DFT results

According to HSE, a (010)-oriented surface of Au6PdMg2 in C2/m, #12 (3.9 Å slab) has a calculated bandgap energy of 0.00 eV.
According to PET-OMat-S (machine-learned potential), RuCu5 in Pm has a bulk modulus B of 159 GPa.
According to HSEsol, a (11-20)-oriented surface of ordered PbSe0.5Te0.5 in R3m, #160 (6.5 Å slab) has an ionization potential of 4.97 eV.
According to r²SCAN, a neutral missing oxygen atom (site 2 of 4) in VTiW2O8 in Imm2, #44 (36-atom supercell, elemental reference states) (remark: doubtful: the cells may be in different spin or electronic states, so their differences needn't come from the stated change) has a ΔE_f of 4.31 eV.
At the r²SCAN level, Cu2MgCa2 in P-3m1, #164 shows a density of electronic states g(E) within roughly 0.4 eV on either side of the Fermi level of 0.630 states/eV per atom.
According to HSE12s+SOC, a (010)-oriented surface of ScLa3O6 in Amm2, #38 (18.7 Å slab) has an ionization potential of 5.70 eV.
According to GAM, CuAg5ZnO8 in Immm has a V/N of 16.3 Å3/atom.
According to HSE, carbon on the nitrogen site (site 4 of 4) in Ta3Ti5N4 in P4mm, #99 (site fraction 1/16) (remark: doubtful: the cells may differ in a second way, such as a distortion that only some of them made, so their differences needn't come from the stated change) has a density of electronic states g(E) within roughly 0.4 eV on either side of the Fermi level of 0.356 states/eV per atom.
According to MVS, a (101)-oriented surface of PdRuTi4 in P4/mmm, #123 (5.8 Å slab) has a density of electronic states g(E) within roughly 0.2 eV on either side of the Fermi level of 1.026 states/eV per atom.
According to GGA-PBEsol, V2Nb2B3 in C2/m, #12 has a density of electronic states g(E) within roughly 0.4 eV on either side of the Fermi level of 0.468 states/eV per atom, a polycrystalline shear modulus in the Voigt-Reuss-Hill approximation of 121.3 GPa, an E_Hill of 301.7 GPa, a Hill-averaged Poisson ratio of 0.243, a longitudinal acoustic velocity (polycrystalline average) of 7.526 km s⁻¹ and a polycrystalline transverse sound velocity of 4.384 km s⁻¹.
According to HSE, a (001)-oriented surface of HfIn2O5 in Cmcm, #63 (16.1 Å slab) has an average distance from each atom to its closest neighbor of 2.036 angstrom, a vertical distance between the film's topmost and bottommost nuclei of 14.03 angstrom and a minimum atomic pair distance r_min of 1.925 angstrom.
At the r²SCAN level, indium on the vanadium site in VBa2S4 in I4/mmm, #139 (site fraction 1/5) shows a substitutional energy of 1.60 eV.